DFT results

Si_Ga-Si_Ga in cubic gallium monophosphide (charge +1, spin 1/2, about C2v symmetry, nucleus: P with 1 Si at 2.27 Å and 3 Ga at 2.37 to 2.39 Å, 2.27 Å from the atom with the most spin, mean of 2 alike) was studied in DD-PBE0 on HSE06 geometries, where its ∫(ρ↑ − ρ↓) dV over the atom's Voronoi cell equals 0.071 electrons.